| crystal | space group | system | method | result |
|---|---|---|---|---|
| Zn2HgMgS4 | P3m1 | P3m1-ordered, unlike-pair fraction 30% | mBJ | computed bandgap 2.1 eV |
| InAgNi | P3m1 | +1% [1-100] uniaxial strain | rSCAN | electronic DOS in a window of about ±0.2 eV centered on the Fermi energy 0.458 states/eV per atom |